Computed values

[HSE06 (partly with r2SCAN force constants) + T-matrix and Boltzmann transport] aluminum nitride (AlN), Ru_i defect, q = +2, defect density 1×10²⁰ cm⁻³, without phonon-carrier scattering (remark: the same calculation in r2SCAN missed its lab check on dopants that give free carriers; the defect's scattering is probably a little low): in-plane (⊥ c) lattice thermal conductivity at room temperature = 119 W/m-K, c-axis lattice thermal conductivity κ_L at room temperature = 114 W/m-K